Calculated properties

When a substitutional N atom in diamond cubic Si (Fd-3m, #227) (charge 0, spin 1/2, about C3v symmetry, nucleus: Si with 3 Si at 2.32 Å, with the most spin) is calculated with DD-PBE0 on HSE06 geometries, the net spin on the atom (in its Voronoi cell) is 0.501 electrons.